Simulation summary

Mo (110), bare, reaction TaCl5 → TaCl4* + Cl* at a full inhibitor layer of aniline (bound by aniline → C6H6N* + ½ H2; 2.6 per nm²), less one molecule per cell,, 1.54 nm² cell by r2SCAN+rVV10 → reacting Ta···Cl separation at the transition state 3.76 angstrom, reacting Ta···Mo separation at the transition state 3.46 angstrom, reacting Cl···Mo separation at the transition state 2.52 angstrom
bare Ru(0001), reaction TaCl5 → TaCl4* + Cl* at a full inhibitor layer of aniline (bound by aniline → C6H6N* + ½ H2; 1.9 per nm²), less one molecule per cell,, 1.57 nm² cell by r2SCAN+rVV10 → reacting Ta···Cl separation at the transition state 2.96 angstrom, reacting Cl···Ru separation at the transition state 2.39 angstrom